## MoW$_3$C$_4$ in P6$_3$/mmc, no. 194
DFT (r2SCAN) results
net moment: 0.00 μB per atom

## InZn$_4$Li$_7$Si$_4$S$_{16}$ in P2, no. 3
DFT (r2SCAN) results
volume: 20.3 Å³ per atom

## HfRb$_2$O$_2$F$_2$ in I4/mmm, no. 139
DFT (r2SCAN) results
hole self-trapping energy: 0.48 eV
depth of the self-trapped hole's level: 1.58 eV

## stishovite (SiO2) in P42/mnm, interstitial Cu
r²SCAN, against HSE06's band edges results
defect's donor level, below the conduction-band bottom: 1.53 eV
defect's acceptor level, above the valence-band top: 6.61 eV
defect's deepest level, from the nearer band edge: 2.41 eV

## Li4Bi2WO10 in Pc
r²SCAN+U results
volume: 11.7 Å³ per atom

## Ti3Nb2WO14 in C2/m, (100) surface
HSE06, as a correction to r²SCAN+rVV10 results
ionisation energy by HSE06: 9.85 eV
electron affinity by HSE06 at the most stable face: 7.06 eV

## GaReW in P4/nmm, no. 129, (001) surface, slab: large
RPBE results
adsorption energy of H by RPBE: -0.40 eV
adsorption energy of Cl by RPBE: -1.32 eV
adsorption energy of H less that of Cl by RPBE: 0.91 eV

## Mo$_3$UY$_{24}$O$_{48}$ in R$\bar{3}$, no. 148
DFT (r2SCAN) results
volume: 13.6 Å³ per atom

## Ba2P2S6 in P-3m1, (0001) surface
r²SCAN+rVV10 results
surface energy: 0.20 J/m²

## SnO2 in C2/m
r²SCAN0 results
theoretical least direct gap: 4.51 eV
density: 6.85 g/cm³
energy above competing phases: 46 meV/atom
experiment: SnO2 (rutile, P42/mnm): band gap 3.7 eV; SnO2 (tetragonal, P42/mnm): density 6.85 g/cm³ (298 K)

## Ba2Sr3O(O2)4 in C2/m, (10-2) surface
DFT (r2SCAN) results
surface energy: 0.30 J/m²

## Be$_3$Cu$_2$Rh in P$\bar{3}$m1, no. 164
DFT (r2SCAN) results
density: 7.16 g/cm³
energy above competing phases: 44 meV/atom
cohesive energy: 4.41 eV/atom
states at Fermi level: 0.35 per eV per atom